r²SCAN run on trigonal Li3HoSb2 (P-3m1, no. 164) finished: ¹²¹Sb quadrupole coupling constant = 0.24 mm/s
r2SCAN+rVV10 run on orthorhombic Sr4CoSbO8 (Cmmm, no. 65) finished: ¹²¹Sb quadrupole coupling constant = 0.38 mm/s
r2SCAN+rVV10 run on monoclinic Li4CoSbO6 (C2, no. 5) finished: ¹²¹Sb quadrupole coupling constant = 1.50 mm/s